Computed values

- orthorhombic CoNi2Si6 (#71): DFT-PBEsol DOS near EF (about ±0.2 eV) 0.148 states/eV per atom